## Al(Me-amd)Cl₂* on mixed Al/Rh-terminated RhAl(110), Me-amd: N,N'-dimethylacetamidinate
detailed balance with unit sticking on r²SCAN+rVV10//rev-vdW-DF2 results
remark: the same calculation in rev-vdW-DF2 missed its lab check on binding energies
desorption rate constant at 200 °C, log10(k/s⁻¹): -1.0
desorption rate constant at 300 °C, log10(k/s⁻¹): 2.7

## CH₃OH adsorbed on Si-terminated ZrSi₂(021) (axes c < a < b)
detailed balance with unit sticking on optB88-vdW//rev-vdW-DF2 results
remark: the same calculation in rev-vdW-DF2 missed its lab check on binding energies
desorption rate constant at 200 °C, log10(k/s⁻¹): 8.6
desorption rate constant at 300 °C, log10(k/s⁻¹): 9.8
desorption rate constant at 400 °C, log10(k/s⁻¹): 10.7

## CH₃C(O)CHCCH₂* on Al/Cu-terminated η2-CuAl(001), Miller indices in the b < c < a setting
detailed balance with unit sticking on optB88-vdW//rev-vdW-DF2 results
remark: the same calculation in rev-vdW-DF2 missed its lab check on binding energies
desorption rate constant at 200 °C, log10(k/s⁻¹): -16.6
desorption rate constant at 300 °C, log10(k/s⁻¹): -10.3
desorption rate constant at 400 °C, log10(k/s⁻¹): -6.0

## AlCpI2 adsorbed on Al-terminated NiAl(100)
detailed balance with unit sticking on RPBE//rev-vdW-DF2 results
remark: the same calculation in rev-vdW-DF2 missed its lab check on binding energies; an adsorbate's ring lies on the surface, and has nearly left its metal
desorption rate constant at 200 °C, log10(k/s⁻¹): 0.3
desorption rate constant at 300 °C, log10(k/s⁻¹): 3.7
desorption rate constant at 400 °C, log10(k/s⁻¹): 6.0

## SiH₂I₂ on Si/Ti-terminated Ti₅Si₃(0001)
detailed balance with unit sticking on r²SCAN+rVV10//rev-vdW-DF2 results
remark: the same calculation in rev-vdW-DF2 missed its lab check on binding energies; run without spin, with rev-vdW-DF2's change with spin added; the program warned about an electronic state; an adsorbate has partly split; some starts fell apart, so it may be short-lived
desorption rate constant at 200 °C, log10(k/s⁻¹): -16.5
desorption rate constant at 300 °C, log10(k/s⁻¹): -10.7
desorption rate constant at 400 °C, log10(k/s⁻¹): -6.6

## CH₃CH₂CH₃* on Rh(100)
detailed balance with unit sticking on rev-vdW-DF2 results
remark: this method missed its lab check on binding energies
desorption rate constant at 200 °C, log10(k/s⁻¹): 10.7
desorption rate constant at 300 °C, log10(k/s⁻¹): 11.4
desorption rate constant at 400 °C, log10(k/s⁻¹): 11.8

## Ni(acac)2 adsorbed on Al-terminated Ni2Al3(10-11), acac: acetylacetonate
detailed balance with unit sticking on r²SCAN+rVV10//rev-vdW-DF2 results
remark: the same calculation in rev-vdW-DF2 missed its lab check on binding energies
desorption rate constant at 200 °C, log10(k/s⁻¹): -41.7
desorption rate constant at 300 °C, log10(k/s⁻¹): -31.1
desorption rate constant at 400 °C, log10(k/s⁻¹): -23.6

## cod adsorbed on Ir(100), cod: 1,5-cyclooctadiene
detailed balance with unit sticking on RPBE//rev-vdW-DF2 results
remark: the same calculation in rev-vdW-DF2 missed its lab check on binding energies
desorption rate constant at 200 °C, log10(k/s⁻¹): 10.1
desorption rate constant at 300 °C, log10(k/s⁻¹): 11.7
desorption rate constant at 400 °C, log10(k/s⁻¹): 12.7

## CH₃Cl adsorbed on Al/Cu-terminated θ-CuAl₂(101)
detailed balance with unit sticking on rev-vdW-DF2 results
remark: this method missed its lab check on binding energies
desorption rate constant at 200 °C, log10(k/s⁻¹): 11.8
desorption rate constant at 300 °C, log10(k/s⁻¹): 12.2
desorption rate constant at 400 °C, log10(k/s⁻¹): 12.4

## PhMe adsorbed on Mo(110)
detailed balance with unit sticking on optB88-vdW//rev-vdW-DF2 results
remark: the same calculation in rev-vdW-DF2 missed its lab check on binding energies
desorption rate constant at 400 °C, log10(k/s⁻¹): 0.1

## SiF₄* on Pt(111)
detailed balance with unit sticking on optB88-vdW//rev-vdW-DF2 results
remark: the same calculation in rev-vdW-DF2 missed its lab check on binding energies
desorption rate constant at 200 °C, log10(k/s⁻¹): 12.1
desorption rate constant at 300 °C, log10(k/s⁻¹): 12.5
desorption rate constant at 400 °C, log10(k/s⁻¹): 12.7

## SiH₃I on Co/Si-terminated CoSi₂(110)
detailed balance with unit sticking on RPBE//rev-vdW-DF2 results
remark: the same calculation in rev-vdW-DF2 missed its lab check on binding energies
desorption rate constant at 200 °C, log10(k/s⁻¹): 11.2
desorption rate constant at 300 °C, log10(k/s⁻¹): 12.1
desorption rate constant at 400 °C, log10(k/s⁻¹): 12.7